DFT results

r2SCAN and r2SCAN+rVV10 predicts that germanium ditelluride (GeTe2) (No. 122) has a highest infrared-active longitudinal optical mode frequency of 242 cm-1.